DFT results

According to r2SCAN meta-GGA, LiBeP (space group P63/mmc) has a directionally averaged lattice thermal conductivity κL at 300 K of 6.566 W/m-K, a κL (⊥ c, 300 K) of 8.868 W/m-K and a directionally averaged lattice thermal conductivity at 300 K without isotope scattering of 6.654 W/m-K.
According to r2SCAN meta-GGA, YNbO4 (space group P2/c, no. 13) (at 5 GPa) (remark: without LO-TO splitting) has a highest-frequency Γ mode without LO–TO splitting of 818 cm-1. When YNbO4 (M fergusonite (monoclinic), C2/c) at ambient pressure is measured, the highest zone-centre phonon is 815 cm⁻¹ (powder, Raman-active modes only, Raman spectroscopy).
At the HISS+SOC level, BaCaIrAgN (space group Imma, no. 74) (-1% biaxial strain in the (001) plane) shows a cell volume per atom of 22.3 Å^3/atom.
According to r2SCAN+rVV10, NiIn (space group P63/mmc, no. 194) has a cell volume per atom of 17.1 Å^3/atom.
According to optB86b-vdW, Nb2Ti2GeSi (space group P4mm) has an E_f of -0.57 eV atom⁻¹.
At the rSCAN level, HfRu2Ti (space group P4/mmm, no. 123) shows a cell volume per atom of 15.7 Å^3/atom.
According to DFT (PBEsol), NiRh2Zn3 (space group P4/mmm, no. 123) has an E_f of -0.35 eV atom⁻¹.
At the rev-vdW-DF2 level, CaHgI2 (space group R-3m, no. 166) shows a cell volume per atom of 42.4 Å^3/atom.
According to PET-MAD-S 1.6 (machine-learned potential), In2Ga2PSb3 (space group P3m1) has an E_f of -0.24 eV atom⁻¹.
According to r2SCAN meta-GGA, K3Tl2InO6 (space group C2/m, no. 12) has a ρ of 6.666 g/cm^3, a mean nearest-neighbour distance of 2.359 Å, a unit cell dimension a of 5.893 Å, a lattice parameter b of 10.21 Å, a c lattice constant of 6.412 Å and an angle between the a and c axes of the conventional cell of 107.8 degrees.
At the PET-OMat-S (machine-learned potential) level, MgHg2BeTe4 (space group P-4m2, no. 115) shows an elastic stiffness coefficient c44 of 21.31 GPa, a Poisson's ratio from the Hill-averaged bulk and shear moduli of 0.315, a polycrystalline longitudinal sound velocity of 3.151 km/s, a transverse elastic wave velocity in the polycrystal of 1.639 km/s and a Debye characteristic temperature from elastic data of 171.5 K.
According to DFT-LDA, PtSnSeS2 (space group C2/m, no. 12) has a calculated Eg^dir of 0.987 eV.
At the HSE06 hybrid DFT level, GaAl3Sb3As (space group Pmm2) shows an E_f of -0.33 eV atom⁻¹.
At the r2SCAN meta-GGA level, BaSrAg2S2Se (space group Cm, no. 8) shows a lowest q = 0 optical phonon frequency ν_opt (minus sign if imaginary) of 55.78 cm-1, an average ε∞ of 6.108 and a directionally averaged long-wavelength refractive index of 2.471.
According to LDA+SOC, K2BaS2 (space group I4/mmm, no. 139) has a direction-averaged hole mass mh (harmonic mean) of 6.329 m_0.
At the HSE06 hybrid DFT level, CaRuPtSi2 (space group I-4m2, no. 119) (remark: without LO-TO splitting) shows a highest-frequency Γ mode without LO–TO splitting of 435 cm-1.
At the mBJ level, CdHe2SnF6 (space group Fm-3m) (remark: doubtful) shows a direction-averaged hole mass mh (harmonic mean) of 1.221 m_0.
According to r2SCAN meta-GGA, Sr4MgAg (space group P4/mmm) (on the lattice of Ca4MgAg) has an electronic DOS in a window of about ±0.2 eV centered on the Fermi energy of 0.882 states/eV per atom, a free-carrier plasma energy averaged over all directions of 3.684 eV, an ωp (basal plane) of 3.721 eV, an intraband plasma energy for polarisation parallel to the c axis of 3.608 eV, a direction-averaged resistivity scaling figure of merit (ρ0λ) of 16.94 10⁻¹⁶ Ω m² and a (ρλ)_ab of 16.01 10⁻¹⁶ Ω m².
According to HSE06 hybrid DFT, AlSiTe3 (space group P-31m, no. 162) (on the lattice of InSiTe3) has a calculated Eg^dir of 1.873 eV.
At the N12-SX level, Ga7P4As3 (space group R3m, no. 160) shows a calculated Eg^dir of 2.146 eV.
According to PET-OMat-S (machine-learned potential), La2Cu2GeSn (space group P-6m2, no. 187) has an E_f of -0.62 eV atom⁻¹.
According to SevenNet-0 (machine-learned potential), SrNi2As2 (space group I4/mmm, no. 139) has a cell volume per atom of 18.0 Å^3/atom.
At the DFT (PBEsol) level, In3GaP2Sb2 (space group C2/m, no. 12) (on the lattice of In3GaAs2Sb2) shows an electronic DOS in a window of about ±0.2 eV centered on the Fermi energy of 0.442 states/eV per atom.
According to r2SCAN meta-GGA, K3NbS4 (space group I-43m, no. 217) has an electron effective mass m* of 1.08 m_0.